Calculated properties

- bare TiN (100) substrate, surface N atom (bonded to 5 Ti, and to Ta of the adsorbate; 0.1 Å above the adsorbate-free surface's top heavy atom) beside intact adsorbed TaF5, surface concentration Γ = 0.86 nm⁻²: r2SCAN ΔSCF on r2SCAN+rVV10 geometries (remark: its lab check passed, but had no case like this) N 1s core-level binding energy relative to EF (calibrated against one experimental peak) 397.67 eV, N 1s CLS relative to the substrate component 0.46 eV, N 1s XPS shift due to initial-state effects, measured from the substrate's own peak 0.32 eV, ΔBE_final(N 1s) vs. substrate peak 0.14 eV
- HfO₂(1̄11) (monoclinic, hydroxylated, 2.3 terminal OH nm⁻² + 2.3 bridging OH nm⁻²), N atom (in C9H16HfN2; bonded to 2 C and Hf, and to Hf of the surface; N-C 1.48 Å, N-Hf 2.23 Å, N-surface Hf 2.44 Å) of the adsorbed product of the step O-Hf(C5H5)(NMe2)2* + O → O-Hf(C5H5)(NMe2)(NMeCH2)* + OH (earlier: HfCp(NMe2)3 binds at O-H and loses NMe2 as HNMe2), surface concentration Γ = 0.76 nm⁻²: HSE06 ΔSCF on r2SCAN+rVV10 geometries (remark: its lab check passed, but had no case like this; the product may have lower forms) binding energy Eb of the nitrogen 1s level with respect to the vacuum level of the surface without adsorbates (calibrated to one measured line) 403.22 eV